Q: What does r2SCAN give for Pb in dilute solid solution in trigonal niobium subcarbide (P-3m1)?
A: The enthalpy of solution of Pb substituting for Nb is 3.44 eV, the heat of solution of lead on the niobium sublattice at the solubility limit is 3.44 eV, the Pb_Nb defect relaxation volume ΔV_rel is 5.3 Å3 and the binding energy E_bind of the Pb–vacancy pair (Pb on the Nb sublattice) is 1.84 eV.

Q: What does r2SCAN give for hexagonal Al3Ni2Y (P6/mmm)?
A: The elongation of the equilibrium morphology is 1.04, the flatness of the Wulff construction is 1, the area fraction of the dominant facet family in the Wulff shape is 30 %, the average surface energy γ_avg of the Wulff particle is 1.745 J/m², the formation energy ΔE_f for a 5 nm crystallite is -0.475 eV atom⁻¹ and the Wadell sphericity of the Wulff polyhedron is 0.97.

Task: estimate the r²SCAN+rVV10 result for orthorhombic Mo7RuS16 (Amm2).
Answer: ΔH_f -0.9 eV atom⁻¹

Q: What does r²SCAN+rVV10 give for monoclinic PSe (P2_1/c)?
A: The ΔH_f is -0.1 eV atom⁻¹.